First-principles data

r2SCAN meta-GGA predicts that GaMo4Te4Se4 (space group F-43m) has a calculated least direct gap of 0.52 eV and a calculated band gap with spin-orbit coupling of 0.34 eV.
r²SCAN with spin–orbit coupling gives Sr2FeO3F (space group P4/nmm) a magnetic anisotropy constant of -0.22 MJ/m³ and a magnetic anisotropy energy of -0.13 meV per magnetic atom.
r²SCAN with spin–orbit coupling gives Cr5Se6S2 (space group P-3m1) a magnetic anisotropy constant of 0.84 MJ/m³, a magnetic anisotropy energy of 0.27 meV per magnetic atom, a magnetic anisotropy field of 5.7 T, a magnetic hardness parameter of 2.78 and a bound on the energy product of 27 kJ/m³.
r2SCAN meta-GGA predicts that CoMn2RuN4 (space group P1) has an elastic constant (C24) of 4.3 GPa, an elastic constant (C26) of -3.9 GPa and an elastic constant (C34) of -4.3 GPa.
r2SCAN meta-GGA gives RaHgF4 (space group C2/c) a field gradient Vzz (Hg) of -32.1 ×10²¹ V/m², a field gradient's asymmetry (Hg) of 0.76, a quadrupole coupling size (Hg) of 300 MHz and a highest NQR line (Hg) of 164 MHz.
r²SCAN+U shifted to the HSE06 gap predicts that Sr2VWO6 (space group C2/m) has a refractive index at 589 nm (perpendicular to the ab plane) of 1.85, a refractive index at 589 nm (along b) of 2.96 and a refractive index at 589 nm (along a) of 3.38.
r²SCAN with spin–orbit coupling predicts that CoNi14Zn (space group Amm2) has a magnetic anisotropy constant of 0.011 MJ/m³ and a magnetic anisotropy energy of 0.0008 meV per magnetic atom.
r²SCAN with spin–orbit coupling predicts that Nb2VSe2S4 (space group P3m1) has a magnetic anisotropy constant of -1.36 MJ/m³ and a magnetic anisotropy energy of -0.53 meV per magnetic atom.
r²SCAN with spin–orbit coupling gives YMnCo3B (space group P6/mmm) an orbital moments (spins along c, Mn) of 0.009 μB and an orbital moments (spins along a, Mn) of 0.014 μB.
r²SCAN with spin–orbit coupling predicts that Y2MgCo2 (space group Cmmm) has a magnetic anisotropy constant of 0.12 MJ/m³ and a magnetic anisotropy energy of 0.040 meV per magnetic atom.
r²SCAN+U gives Sr2Mn2SnO8 (space group C2/m) a rms displacement at 298 K (Sr, a) of 0.073 Å, a rms displacement at 298 K (Sr, b) of 0.080 Å, a rms displacement at 298 K (Sr, c) of 0.074 Å, a rms displacement at 298 K (Mn, a) of 0.067 Å, a rms displacement at 298 K (Mn, b) of 0.060 Å and a rms displacement at 298 K (Mn, c) of 0.059 Å.
r2SCAN meta-GGA gives Ca3PdAu (space group P21/c) a quadrupole coupling size (Au) of 145 MHz and a highest NQR line (Au) of 73.7 MHz.